DFT results

We ran HSE06 on r²SCAN geometries on an In atom (bonded to 5 O; to 6 O without the defect; 3.88 Å from the defect) at an O vacancy (charge +2; the missing O was bonded to 1 In, 1 Ga and 1 Zn; nearest metals Ga at 2.1 Å, Zn at 2.1 Å, In at 2.2 Å, Ga at 3.1 Å and Ga at 3.3 Å) in amorphous InGaZnO_x (In/Ga/Zn molar ratio 3/2/1) (remark: such values missed their lab check, which had only other elements; a learned potential made the glass) and found that its ¹¹⁵In quadrupolar coupling constant C_Q is -119 MHz.